Computed values

1. dried amorphous SiO₂ with 1.4 × 10¹⁴ free OH/cm² and strained, exposed surface Si, GeH4 adsorbed, 1.45 nm² supercell: r²SCAN+rVV10 (remark: not checked against measurements; one patch of a glass that a learned potential made; the slab has a lower form) adsorption energy for molecular (undissociated) adsorption, negative if favourable -0.31 eV